Calculated properties

At the PET-OMat-S (machine-learned potential) level, Ga3SbTe2 (No. 164) shows a softest optical mode frequency at q = 0 (negative if unstable) of 46.22 cm^-1.
According to PBEsol, Co2ZnSn (No. 225) (+2.4% equibiaxial strain in (110)) has an electronic density of states near the Fermi level (within about 0.2 eV) of 0.676 states/eV per atom, a mean carrier speed at the Fermi energy of 2.993 10⁵ m/s, a spin polarization around the Fermi energy of 28.88 %, a maximum site-projected spin moment of 0.220 μB, an energy difference ΔE with respect to the unstrained lattice of 12.38 meV atom⁻¹ and a mean in-plane normal stress in the tension-positive convention of 6.186 GPa.
At the SCAN+rVV10 level, SrPtH2 (No. 166) shows a ΔHf of -0.7 eV atom⁻¹.
According to B1WC, As2SSe2 (No. 166) (+1.5% equibiaxial strain in (0001)) has a theoretical minimum vertical band gap of 0.886 eV.
At the PBEsol level, RbLiCdTe2 (No. 119) shows a direction-averaged hole mass mh (harmonic mean) of 0.364 m_0, a G_VRH of 10.64 GPa, a modulus of elasticity (Hill average) of 27.24 GPa, a C11 of 46.97 GPa and a C12 of 7.38 GPa.
According to MACE-MPA-0 (machine-learned potential), Ni3PdIn4 (Im-3m) has a ΔHf of -0.2 eV atom⁻¹.
According to r²SCAN, ordered Mg0.2Cd0.8S (No. 82) has a direction-averaged hole mass mh (harmonic mean) of 0.445 m_0.
At the HSE06+BSE level, LuAlWO6 (No. 149) (remark: doubtful) shows a binding energy of the first direct exciton of 0.783 eV, an energy of the first bright exciton of 3.798 eV and a n_BSE(589 nm) of 2.249.
According to optB88-vdW, yttrium oxyorthogermanate (No. 36) (remark: doubtful: it includes the strain energy of another functional's geometry) has a ΔHf of -3.1 eV atom⁻¹.
At the PET-OMAD-S (machine-learned potential) level, Al4NAs3 (Amm2) (+1% biaxial strain in the (010) plane) (remark: without LO-TO splitting) shows a highest optical phonon frequency at Γ of 546 cm^-1.
At the r²SCAN level, Nb2Pt (No. 140) (remark: without LO-TO splitting) shows a highest optical phonon frequency at Γ of 265 cm^-1.
At the PET-OMAD-S (machine-learned potential) level, MgSc3N (Pm-3m) shows a longitudinal wave speed cL in a polycrystal of 7.328 km/s, a transverse sound velocity vt of the polycrystalline aggregate of 4.313 km/s and a Debye temperature from elastic wave velocities of 546.1 K.
According to r²SCAN, ThIn2F6 (No. 189) has a direction-averaged hole mass mh (harmonic mean) of 1.227 m_0 and a Γ-point frequency of the computational cell's topmost phonon branch of 439.6 cm^-1.
According to PBEsol+DMFT, PdAlSb (No. 216) has a theoretical band gap of 0.0 eV.
According to r²SCAN, Au8Sn (No. 139) has a volume per atom of 18 Å3/atom.
At the OFR2 level, B5P3BiSb (R3m) (remark: doubtful: it includes the strain energy of another functional's geometry) shows a ΔHf of 0.1 eV atom⁻¹.